First-principles data

When a neutral Kr interstitial defect (Kr_i) in monoclinic CuO7P2Pd (No. 5) (calculated in a cell of 33 atoms) is calculated with HSE06 (remark: not the ground state), the net spin magnetic moment per cell is 3 μB and the maximum site-projected spin moment is 0.812 μB.
We ran PBEsol on Sb4Te3 (Cm) and found that its unit cell dimension a is 14.88 Å, its b is 8.625 Å and its lattice parameter c is 14.38 Å.
When Sn substituting for Nb (Sn_Nb) in hexagonal Nb3S4 (No. 176) (1 of 12 replaced) is calculated with GFN1-xTB (tight binding), the density of states N(E) averaged over approximately E_F ± 0.4 eV is 0.948 states/eV per atom.
We ran BLYP on a neutral Ir interstitial in BaCaIr2N2 (P-4m2) (24-atom cell, from the pure elements) (remark: doubtful: it includes the strain energy of another functional's geometry) and found that its formation energy is 4.14 eV.
We ran SevenNet-0 (machine-learned potential) on a neutral As vacancy (V_As) (3-fold site) in monoclinic Al2As4Ba2Mg (No. 12) (pure-element reservoirs, 36-atom supercell) and found that its formation energy is 2.08 eV.
When Cd substituting for Ga (Cd_Ga) in tetragonal GaInSn2 (No. 123) (1 of 8 replaced) is calculated with PBEsol (remark: doubtful: the k-mesh, or the interpolation on it, may be too coarse), the substitution energy E_sub is 0.54 eV.
When SnInSbTe4 (R3m) is calculated with rev-vdW-DF2, the unit cell dimension a is 4.361 Å, the lattice parameter c is 40.57 Å, the density ρ is 6.454 g/cm3, the mean NN distance is 3.049 Å and the average layer spacing d_avg is 13.52 Å.
When a Zn substitutional on B in LiBaBO3 (P2_1/c, no. 14) (Zn doping level: 25%) is calculated with DD-RSH-CAM (remark: doubtful), the calculated widest DOS gap near the Fermi level E_F is 4.212 eV.
When the (10-10) hexagonal Fe3Hf2Sn surface (No. 194) (t_film = 4.4 Å) is calculated with r2SCAN, the density of states N(E) averaged over approximately E_F ± 0.2 eV is 0.760 states/eV per atom, the electron spin polarization in an energy window around E_F is -35.16 % and the maximum site-projected spin moment is 2.603 μB.
When ZnPo (F-43m) is calculated with HSE06, the calculated widest DOS gap near the Fermi level E_F is 0.425 eV and the calculated HOMO-LUMO gap is 0.425 eV.
When the (001) tetragonal Ba2CuO4 surface (No. 139) (t_film = 6.4 Å) is calculated with rev-vdW-DF2, the density of states N(E) averaged over approximately E_F ± 0.2 eV is 0.913 states/eV per atom.
We ran PBEsol on rhombohedral Nb4Rh (No. 166) and found that its density of states N(E) averaged over approximately E_F ± 0.4 eV is 0.903 states/eV per atom.
We ran HSE06 on the (110) orthorhombic AuCu2Zn surface (No. 47) (t_film = 8.7 Å) (remark: doubtful: it includes the strain energy of another functional's geometry) and found that its surface energy is 0.97 J/m².
When a neutral Si vacancy (V_Si) (4-fold site) in orthorhombic Ir2NpSi2 (No. 67) (calculated in a cell of 30 atoms) is calculated with PBEsol (remark: not the ground state), the density of states N(E) averaged over approximately E_F ± 0.4 eV is 1.611 states/eV per atom, the electron spin polarization in an energy window around E_F is 68.97 %, the net spin magnetic moment per cell is 19.95 μB and the maximum site-projected spin moment is 3.298 μB.
We ran LDA on rhombohedral STe7Zn8 (No. 160) and found that its calculated widest DOS gap near the Fermi level E_F is 0.468 eV and its calculated HOMO-LUMO gap is 0.468 eV.
When rhombohedral Hf2S3Se3Zr (No. 146) is calculated with HSE06+D3, the unit cell dimension a is 6.389 Å, the lattice parameter c is 18.56 Å, the density ρ is 5.930 g/cm3, the mean NN distance is 2.578 Å and the average distance from Hf to its 6 nearest neighbors is 2.596 Å.